{"formula": "CaLu₂O₄", "sg": "Fd-3m", "xc": "TASK", "remark": "doubtful", "orientationally averaged effective hole mass (harmonic average) [m₀]": 1.861}
{"formula": "ScAl4Sb4P", "sg": "I-4", "xc": "r²SCAN", "orientationally averaged effective hole mass (harmonic average) [m₀]": 0.859, "Hill shear modulus [GPa]": 22.27, "isotropic Young's modulus in the Voigt–Reuss–Hill (VRH) scheme [GPa]": 59.16, "single-crystal elastic constant C11 [GPa]": 79.87, "single-crystal elastic constant C12 [GPa]": 43.03, "single-crystal elastic constant C13 [GPa]": 47.06}
{"formula": "BaSrTa₄O₁₂", "sg": "P2/m", "xc": "r2SCAN+rVV10", "remark": "doubtful", "orientationally averaged effective hole mass (harmonic average) [m₀]": 1.738}
{"formula": "Ba₂PbSrO₄", "sg": "Cmmm", "xc": "optB88-vdW", "remark": "doubtful", "orientationally averaged effective hole mass (harmonic average) [m₀]": 0.982}
{"formula": "Bi₃SbIn₄O₁₂", "sg": "Pm", "xc": "r2SCAN+D4", "remark": "doubtful", "orientationally averaged effective hole mass (harmonic average) [m₀]": 3.004}
{"formula": "Cs2TeBr4I2", "sg": "I4/mmm", "xc": "r²SCAN", "orientationally averaged effective hole mass (harmonic average) [m₀]": 1.131}
{"formula": "Y₂AgAuS₄", "sg": "Pm", "xc": "r2SCAN+D3(BJ)", "orientationally averaged effective hole mass (harmonic average) [m₀]": 0.557}
{"formula": "Na2ScInI4Br2", "sg": "P-1", "xc": "PBEsol", "remark": "doubtful", "orientationally averaged effective hole mass (harmonic average) [m₀]": 1.185}